Q: What does harmonic transition-state theory on RPBE//rev-vdW-DF2 give for the elementary step MoP(PF3)4* → MoP(PF3)3* + PF3* on the Mo/N termination of β-Mo2N(001) (remark: a pose with a barely broken bond is lower; the barrier may be too low, as DFT didn't follow the whole path; an earlier saddle may be higher)?
A: The log10 of the rate constant of the forward reaction in s⁻¹ at 200 °C is 11.1, the log10 of the rate constant of the forward reaction in s⁻¹ at 300 °C is 11.4 and the log10 of the rate constant of the forward reaction in s⁻¹ at 400 °C is 11.7.